DFT results

## H interstitial in 3:1:1 (In:Ga:Zn) amorphous In-Ga-Zn oxide, mean over samples
r2SCAN + transition-state theory results
remark: a learned potential made the glass; the activation energy is too high, to judge by measurements
Ea of defect diffusion in charge state +1, 100–400 °C: 1.28 eV

## interstitial H in amorphous In-Ga oxide (In:Ga = 1:1), 180-atom sample no. 2
HSE06 (relaxed in HSE06) + transition-state theory with r2SCAN prefactors results
remark: a learned potential made the glass; the activation energy is too high, to judge by measurements; the highest saddle's energy is only estimated
Ea of defect diffusion in charge state +1, 100–400 °C: 1.31 eV
log10 D0 (cm²/s), q = +1, 100–400 °C: -1.0